[SevenNet-0+D3(BJ) (machine-learned potential)] BaHfAs2O8 in C2/m: bulk elastic modulus = 47 GPa
[r2SCAN meta-GGA] GaAl2N3 in Immm, -0.8% uniaxial strain along [010]: lowest q = 0 optical phonon frequency ν_opt (minus sign if imaginary) = 191.1 cm^-1, κl,avg (300 K) = 28.62 W/mK, orientation-averaged phonon thermal conductivity at room temperature for isotopically pure material = 28.85 W/mK
[HSE06+D3] CuAlTe2 in Pm, under 1.5 GPa pressure (remark: doubtful): lowest q = 0 optical phonon frequency ν_opt (minus sign if imaginary) = 35.68 cm^-1
[PET-OMAD-S (machine-learned potential)] GaAlN2 in R-3m: κl,avg (300 K) = 16.31 W/mK, κL (⊥ c, 300 K) = 16.80 W/mK, κph ∥ c at room temperature = 15.31 W/mK, orientation-averaged phonon thermal conductivity at room temperature for isotopically pure material = 16.40 W/mK
[PET-OMat-S (machine-learned potential)] Ti4FeS4 in I4/m: enthalpy of formation = -1.22 eV atom⁻¹
[HSE06 hybrid DFT] TaV2Si6 in C222: DOS near EF (about ±0.2 eV) = 0.332 states/eV per atom
[DFT (PBEsol)] BaLaZn2Si2 in P-3m1, +1% biaxial strain in the (0001) plane (remark: without LO-TO splitting): maximum zone-center phonon frequency (no LO-TO splitting) = 295 cm^-1
[r2SCAN meta-GGA] BaSrCa2P2O in I4mm, under uniaxial strain of +1% in the [001] direction: volume = 24.8 Å^3/atom
[r2SCAN meta-GGA] KNa2YCl6 in R3: Hill-averaged shear modulus GH = 7.95 GPa, Hill-averaged Young's modulus = 21.06 GPa, single-crystal elastic constant C11 = 30.66 GPa, single-crystal elastic constant C12 = 16.68 GPa, single-crystal elastic constant C13 = 14.23 GPa
[PET-MAD-S 1.6+D3(BJ) (machine-learned potential)] Sr2TeH2 in I4/mmm: lowest q = 0 optical phonon frequency ν_opt (minus sign if imaginary) = 94.48 cm^-1
[DFT (PBEsol)] LiAcPH in P4/nmm: electron effective mass = 0.22 m0
[r2SCAN meta-GGA] Ti3Ir2CoAl3 in P-62m: unit-cell parameter a = 7.125 Å, lattice constant c = 2.994 Å, D_calc = 8.426 g/cm3, mean nearest-neighbor separation = 2.554 Å
[PET-OMat-S (machine-learned potential)] W2Pt3 in I4/mmm: Hill-averaged shear modulus GH = 107.7 GPa, Hill-averaged Young's modulus = 283.6 GPa, single-crystal elastic constant C11 = 465.8 GPa, single-crystal elastic constant C12 = 103.7 GPa, single-crystal elastic constant C13 = 198.8 GPa, single-crystal elastic constant C33 = 383.1 GPa
[HSE06 hybrid DFT] Ca2YZn3 in P4/mmm: calculated band gap Eg = 0.00 eV
[SOGGA] K3NaMoWO8 in P3m1: calculated band gap Eg = 4.61 eV
[HSE03] Zr2AuCu in Cmmm: DOS near EF (about ±0.2 eV) = 0.864 states/eV per atom, ⟨vF⟩ = 5.328 10⁵ m/s
[r2SCAN+SOC] LaCoP in I41md, +0.8% biaxial strain in the (001) plane: volume = 19.0 Å^3/atom
[r2SCAN-L] VCuGa2 in P4/mmm: DOS near EF (about ±0.2 eV) = 0.328 states/eV per atom, ⟨vF⟩ = 4.408 10⁵ m/s
[DFT (PBEsol)] Ba2CN2Br2 in C2/m, ε_biax = -1.5% in the (001) plane, all other strains zero: calculated band gap Eg = 3.99 eV
[r2SCAN meta-GGA] VMo7 in P4/mmm: calculated band gap Eg = 0.00 eV
[DFT (PBEsol)] Sn3Se4 in Pbam, at the lattice parameters of Pb3Se4: mean nearest-neighbor separation = 2.738 Å, d_avg (Sn site to first-shell neighbours) = 3.001 Å
[DFT (PBEsol)] MgAu2ZnGa in P3m1: bulk elastic modulus = 93 GPa
[DFT (PBEsol)] ScAgGa in P-6m2, +1.5% uniaxial strain along [1-100], other dimensions held: DOS near EF (about ±0.2 eV) = 0.731 states/eV per atom, ⟨vF⟩ = 4.313 10⁵ m/s, E_strain = 2.548 meV per atom, uniaxial stress (tension positive) = 2.839 GPa
[PET-OMat-S (machine-learned potential)] BePb2Sn3Te6 in C2/m: bulk elastic modulus = 26 GPa